First-principles data

DFT (r2SCAN) gives the La-Pd-Au compound LaPd5Au2 (I4/mmm, No. 139) a bulk modulus B0 of 135 GPa. r2SCAN+rVV10 gives the cesium lithium indium chloride Cs2LiInCl6 (R-3m, No. 166) a bulk modulus B0 of 24 GPa. DFT (r2SCAN) gives Zr2CoPt (Amm2) a bulk modulus B0 of 153 GPa. DFT (r2SCAN) gives Ca2InO6Sb (P21/c, No. 14) a bulk modulus B0 of 158 GPa. DFT (r2SCAN) predicts that the lanthanum ruthenium iridium germanide La2RuIrGe4 (Amm2, No. 38) has a bulk modulus B0 of 110 GPa. DFT (r2SCAN) gives Sr14Al8Ge3 (R-3) a bulk modulus B0 of 31 GPa. DFT (r2SCAN) predicts that the Ca-Cu-Sn compound CaCuSn (Imm2, No. 44) has a bulk modulus B0 of 61 GPa. DFT (r2SCAN) gives the Ta-Nb compound Ta8Nb3 (C2/m, No. 12) a bulk modulus B0 of 195 GPa. DFT (r2SCAN) predicts that the yttrium silicide Y3Si2 (Immm, No. 71) has a bulk modulus B0 of 67 GPa. DFT (r2SCAN) gives B6Ba8CaN12 (Pm-3m, No. 221) a bulk modulus B0 of 69 GPa. r2SCAN+rVV10 predicts that the strontium zirconium arsenide SrZrAs2 (R-3m, No. 166) has a bulk modulus B0 of 75 GPa. DFT (r2SCAN) predicts that the scandium ruthenium palladium germanide Sc3RuPd2Ge3 (Amm2, No. 38) has a bulk modulus B0 of 140 GPa. r2SCAN+rVV10 gives Sr3Ca3TiS8 (R-3m) a bulk modulus B0 of 55 GPa. r2SCAN+rVV10 predicts that the silver ruthenium fluoride AgRuF7 (P21/c, No. 14) has a bulk modulus B0 of 25 GPa. r2SCAN+rVV10 predicts that C9H10NO12Tb (P-1, No. 2) has a bulk modulus B0 of 29 GPa. DFT (r2SCAN) predicts that Co3N (P6322) has a bulk modulus B0 of 203 GPa. DFT (r2SCAN) predicts that O24P6Sn3W (R3, No. 146) has a bulk modulus B0 of 58 GPa. DFT (r2SCAN) predicts that the molybdenum chromium silicide MoCrSi4 (C2/m, No. 12) has a bulk modulus B0 of 215 GPa. DFT (r2SCAN) gives the Sc-Ni-Sn compound ScNi2Sn (P63/mmc, No. 194) a bulk modulus B0 of 137 GPa. DFT (r2SCAN) gives GeP2Zr6 (P-62m, No. 189) a bulk modulus B0 of 139 GPa. DFT (r2SCAN) predicts that the sodium gadolinium sulfide NaGdS2 (R-3m, No. 166) has a bulk modulus B0 of 48 GPa. DFT (r2SCAN) predicts that MnNi4Sn (C2/m) has a bulk modulus B0 of 167 GPa. r2SCAN+rVV10 predicts that the bismuth tin selenide Bi6SnSe10 (R-3m, No. 166) has a bulk modulus B0 of 35 GPa. DFT (r2SCAN) predicts that Sc6InBi (P4/mmm) has a bulk modulus B0 of 64 GPa.